First-principles data

AlIn2GaPAs3 (Pm)
functional: PBE
excess enthalpy over a mechanical mixture of Pm In3GaPAs3 and Pm Al3GaPAs3: 7.068 meV per atom